Computed values

crystal, case, functional, remark, "binding energy of H relative to a free H atom (positive if bound), charge state +1 before and after binding [eV]", "binding energy of H relative to a free H atom (positive if bound), charge state 0 before and after binding [eV]", "binding energy of H relative to a free H atom (positive if bound), charge state -1 before and after binding [eV]", "binding energy of H relative to a free H atom (positive if bound), charge state -2 before and after binding [eV]", energy released on capturing an isolated hydrogen atom from vacuum (EF − EV = 0 in bixbyite In2O3) [eV], binding energy with respect to free atomic hydrogen for a mid-gap Fermi level in bixbyite-type In2O3 (positive means favourable) [eV]
V_In + H near the interface of a-Al2O3 on bixbyite In2O3(001), 3.7 Å into the bixbyite In2O3 from interface 1, HSE, one site in one model; not checked against measurements, 5.40, 4.45, 5.40, 5.66, 6.02, 4.95